{"compound": "clean Ta(110)", "system": "ordered monolayer of the thiol C11H24OS (R-SH → RS* + ½ H2, R = 11-hydroxyundecyl), molecules packed at 5.21 per nm², 2 to a cell", "method": "rev-vdW-DF2", "remark": "this kind of calculation missed its lab check; such tilts were far too large", "mean polar angle of the tail axes w.r.t. the surface normal [deg]": 29.5}
{"compound": "Ge(111) with every atop Ge site capped by one H atom", "system": "ordered monolayer of the alkyne C14H26 (Ge-H* + R-C≡CH → Ge-CH=CHR*, R = dodecyl), molecules packed at 4.81 per nm², 2 to a cell", "method": "rev-vdW-DF2", "remark": "this kind of calculation missed its lab check; such tilts were far too large", "mean polar angle of the tail axes w.r.t. the surface normal [deg]": 35.5}
{"compound": "uncovered (10-10) surface of hexagonal wurtzite-type ZnO", "system": "ordered monolayer of the sulfonic acid C10H5F17O3S (R-SO3H → RSO3* + H*, R = 1H,1H,2H,2H-perfluorodecyl, H* on a surface anion), molecules packed at 2.39 per nm², 2 to a cell", "method": "rev-vdW-DF2", "remark": "this kind of calculation missed its lab check; such tilts were far too large", "mean polar angle of the tail axes w.r.t. the surface normal [deg]": 53}
{"compound": "bare Co(0001)", "system": "ordered monolayer of the carboxylic acid C12H22O2 (R-COOH → RCOO* + ½ H2, R = undec-10-enyl), 5.44 molecules per nm², 2 per cell", "method": "rev-vdW-DF2", "remark": "this kind of calculation missed its lab check; such tilts were far too large", "mean polar angle of the tail axes w.r.t. the surface normal [deg]": 21}
{"compound": "clean AlN(10-10)", "system": "ordered monolayer of the carboxylic acid C19H38O2 (R-COOH → RCOO* + H*, R = octadecyl, H* on a surface anion), molecules packed at 4.32 per nm², 2 to a cell", "method": "rev-vdW-DF2", "remark": "this kind of calculation missed its lab check; such tilts were far too large", "mean polar angle of the tail axes w.r.t. the surface normal [deg]": 39}
{"compound": "clean Cu(110)", "system": "ordered monolayer of the carboxylic acid C11H5F17O2 (R-COOH → RCOO* + ½ H2, R = 1H,1H,2H,2H-perfluorodecyl), molecules packed at 3.19 per nm², 2 to a cell", "method": "rev-vdW-DF2", "remark": "this kind of calculation missed its lab check; such tilts were far too large", "mean polar angle of the tail axes w.r.t. the surface normal [deg]": 37.5}
{"compound": "clean RuAl(110)", "system": "ordered monolayer of the phosphonic acid C6H6F9O3P (R-PO(OH)2 → RPO3H* + ½ H2, R = 1H,1H,2H,2H-perfluorohexyl), molecules packed at 3.19 per nm², 2 to a cell", "method": "rev-vdW-DF2", "remark": "this kind of calculation missed its lab check; r2SCAN+rVV10's magnetism here may be an artefact; such tilts were far too large", "mean polar angle of the tail axes w.r.t. the surface normal [deg]": 45}